Computed values

PBEsol gives Ti at the Σ9 (221)[1-10] symmetric tilt grain boundary in fcc Rh (1.15 solute atoms per nm²) (remark: the same calculation in r2SCAN missed its lab check) a segregation energy at the most stable site, relative to the most stable site in bulk Rh (negative = bound) of -0.18 eV.